{"compound": "Si substituting for Hf at the 180° domain wall on (100) in ferroelectric orthorhombic (Pca2_1) HfO₂", "system": "with the tetragonal pattern kept and the polar layers in register, charge 0, defect at (0, 0, 0) of the non-polar parent's cell, one defect per 51 Å² of wall, wall moving with oxygen staying in its cation tetrahedron", "method": "r2SCAN on r2SCAN+rVV10 geometries", "remark": "not checked against measurements; depends on the cell's width", "barrier to domain-wall motion in the defect-free reference, same wall area [eV]": 0.321}
{"compound": "a-Si₂N₂O", "system": "one Ne atom, at one cell's bottleneck, in a ring of 5 Si, 4 N and 1 O atoms, centred 1.61 Å from the nearest atom of the undisturbed glass, closest contact Ne to O 2.12 Å", "method": "r2SCAN on r2SCAN+rVV10 geometries", "remark": "not checked against measurements; a learned potential made the glass", "activation energy for permeation, from the gas phase to the top of the easiest path through the glass [eV]": 2.92, "diffusion activation energy ED (maximum along the most favourable pathway through the glass, measured from the most stable site) [eV]": 2.88}
{"compound": "clean (110) surface of tungsten", "system": "reaction [C6H13S]* + HfCl4 → Cl* + [C6H13S]HfCl3 at a full inhibitor layer of hexanethiol (bound by HexSH → C6H13S* + ½ H2; 6.1 per nm²), less one molecule per cell,, 1.48 nm² cell, gas at 10 Pa", "method": "transition-state theory on optB88-vdW//r2SCAN+rVV10", "remark": "not checked against measurements; from a constrained structure, not a true saddle; the reference layer relaxed to a lower form; the top may be a constrained point on the way into the layer; with estimated vibrations", "lg(r_net / s⁻¹) per site, competing pathways excluded, T = 150 °C": -22.5, "lg(r_net / s⁻¹) per site, competing pathways excluded, T = 250 °C": -18.1, "lg(r_net / s⁻¹) per site, competing pathways excluded, T = 350 °C": -15.2}
{"compound": "gas-phase dissociation RhCp(CO)(CNMe)⁻ → RhCp(CO)⁻ + CNMe", "system": "CNMe: methyl isocyanide", "method": "ωB97M-V//ωB97X-D3(BJ)", "remark": "not checked against measurements", "dissociation energy at 0 K [eV]": 0.82}
{"compound": "an isolated pair of neutral Zr and Hg atoms", "system": "lowest electronic state found, spin-unrestricted", "method": "scalar-relativistic r2SCAN", "net number of unpaired spins at a separation of 2.6 Å": 4, "net number of unpaired spins at a separation of 2.8 Å": 4}
{"compound": "wurtzite AlN with Hf on 4.17% of the cation sites and C on 4.17% of the anion sites", "system": "stress-free, one quasi-random Al46Hf2C2N46 cell, uniform polarization reversal through the layered hexagonal structure", "method": "LDA", "remark": "not checked against measurements", "activation barrier for ferroelectric switching [meV per formula unit]": 172.0, "end-point energy difference of the switching path (final minus initial) at fixed dopant arrangement [meV per formula unit]": 6.8, "spontaneous polarization Ps (half the switched charge along c) [μC cm⁻²]": 130.4}
{"compound": "B substituting for Si at the coincidence interface of Si-terminated NiSi2(111) with Ti-terminated TiN(111)", "system": "one solute atom per 0.88 nm², matched at 7:12 surface cells, rotated by 10.9°, TiN strained by -2.8% and -2.8%", "method": "PBEsol", "remark": "not checked against measurements; an idealized interface, with no sites tried inside the TiN", "energy change on moving the solute from a substitutional site in bulk NiSi₂ to the most stable segregation site [eV]": -0.80}
{"compound": "Si₃₆F₈O₆₈ model of FSG (SiOF) containing 7 atom % F", "system": "reaction Si-F + H2O → Si-OH + HF of one molecule with one Si-F bond, at one 1.58 Å bond picked as typical, with the attacked Si bonded to F at 1.58, O at 1.60, O at 1.61 and O at 1.61 Å, and the leaving F to 1 Si", "method": "rev-vdW-DF2 on r2SCAN+rVV10 geometries", "remark": "the same calculation in r2SCAN+rVV10 missed its lab check on reaction energies; the glass is a bond-switching model", "energy of reaction (referenced to the free gas and pristine glass, with the byproduct desorbed to the gas phase, negative when favorable) [eV]": 0.24}
{"compound": "t-ZrO₂", "system": "Hf dopant on a Zr site", "method": "HSE06", "shortest Hf–O bond length, q = +2 [Å]": 2.01, "distance of the Hf atom from the lattice site, charge +2 [Å]": 0.29, "shortest Hf–O bond length, q = 0 [Å]": 2.07, "distance of the Hf atom from the lattice site, charge 0 [Å]": 0.00}
{"compound": "a single Rh adatom at an A step (with a square microfacet) of Rh(111)", "method": "transition-state theory on r2SCAN+rVV10 with PBEsol's prefactor", "remark": "this method missed its lab check on barriers; the slab's magnetism may be an artefact", "terrace site-to-site jump frequency per path at 25 °C [s⁻¹]": 3.9e+09, "terrace site-to-site jump frequency per path at 100 °C [s⁻¹]": 1.4e+10, "terrace site-to-site jump frequency per path at 250 °C [s⁻¹]": 6.1e+10}
{"compound": "amorphous sp²-bonded BN", "system": "reaction B-N + H2 → B-H + H-N of one molecule with one B-N bond, at one 1.45 Å bond picked as typical, with the attacked B bonded to 3 N, and the leaving N to 3 B at angles of 116° and 130° to the bond, in the product", "method": "r2SCAN+rVV10", "remark": "the glass is a bond-switching model; the attacked bond doesn't fully break", "distance between the attacked B and the leaving N [Å]": 1.75, "separation between the B under attack and the incoming molecule's attacking H [Å]": 1.19, "attacking hydrogen–transferred hydrogen separation [Å]": 2.76, "d(N_leaving–H_transferred) [Å]": 1.03}
{"compound": "single ruthenium adatom at an A-type step, with its square microfacet, on Pt(111)", "method": "RPBE", "remark": "the same calculation in r2SCAN+rVV10 missed its lab check on metal adatoms; the adatom is metastable, as it's lower once it enters or rearranges the surface", "adsorption energy at the base of the step, with respect to an isolated atom (negative means binding) [eV]": -4.897}
{"compound": "gas-phase reaction CH3NC(CH3)NCO → CH3C(N)NCO + CH3", "method": "a collision-limit estimate on r2SCAN-D4//PBE0-D3(BJ) with Lindemann falloff", "remark": "not checked against measurements", "log k upper limit (base 10, k in s⁻¹) at 300 °C and 100 Pa N₂": -8.9}
{"compound": "MoOBr₂(a) → MoBr₂(a) + O(a) on the Mo(110) facet", "method": "rev-vdW-DF2", "remark": "the saddle has no imaginary mode on a rigid slab; the barrier may be too low, as DFT didn't follow the whole path", "length of the breaking Mo-O bond in the transition state [Å]": 2.46, "total net Bader charge of the adsorbed species in the TS geometry [e]": -1.73, "zero-point energy contribution to the forward activation barrier [eV]": 0.00}
{"compound": "a-Si₃N₄ with 4.3 NH₂/nm² and 4.3 NH/nm²", "system": "inhibitor layer of ethanol (bound by EtOH → C2H5O* + H*, opening a bond of the surface), 1.16 nm² cell", "method": "r2SCAN+rVV10", "remark": "this method missed its lab check on layers' densities and losses; one patch of a glass that a learned potential made; sensitive to the site; the slab has a lower form; this layer may not form", "reaction energy per additional molecule on increasing the coverage from 0 to 0.9 nm⁻² [eV]": -1.98}
{"compound": "amorphous In-Ga-Zn oxide (In:Ga:Zn = 1:1:2)", "system": "Zn atom (neighbours O at 1.92, 1.93 and 1.97 Å; nearest metal Zn at 2.61 Å; 1.98 Å from the defect) at an O vacancy (charge +1; the missing O was bonded to 1 In, 1 Ga and 2 Zn; nearest metals Zn at 1.7 Å, Zn at 2.0 Å, In at 2.3 Å, Ga at 2.9 Å and Ga at 3.7 Å)", "method": "HSE06 on r2SCAN geometries", "remark": "a learned potential made the glass; this form is never the stable one in HSE06", "s-projected atomic spin population (PAW sphere) [electrons]": 0.034, "p component of the local spin magnetization in the PAW sphere [electrons]": 0.044, "atomic d spin population ρd within the PAW radius [electrons]": 0.013}